Simulation summary

| compound | space group | case | method | remark | result |
|---|---|---|---|---|---|
| intermetallic La12NiAuIn4 | No. 189 | - | GGA-PBEsol | - | lowest optical phonon at the zone centre (negative if imaginary) -26.65 cm⁻¹ |
| Mn3Si | Fm-3m | +1% uniaxial strain along [111] | GGA-PBEsol | doubtful | orbital moment of the most magnetic element 0.011 μB; energy relative to the unstrained cell 1.082 meV/atom; uniaxial stress, positive in tension 3.451 GPa |